DFT results

1. a-HfO$_{2}$-Ta$_{2}$O$_{5}$ (molar ratio 88.3:11.7): r²SCAN+rVV10 (remark: a learned potential made the glass) amorphous limit of thermal conductivity (Cahill–Pohl) at 300 K 0.84 W/mK, high-T Cahill-Watson-Pohl minimum thermal conductivity 0.92 W/mK, vL 4.39 km s⁻¹, shear sound velocity 2.31 km s⁻¹
2. amorphous Ta0.61Ti0.28Hf0.11O2.31: r²SCAN+rVV10 (remark: a learned potential made the glass) amorphous limit of thermal conductivity (Cahill–Pohl) at 300 K 0.82 W/mK, high-T Cahill-Watson-Pohl minimum thermal conductivity 0.89 W/mK, vL 4.28 km s⁻¹, shear sound velocity 2.32 km s⁻¹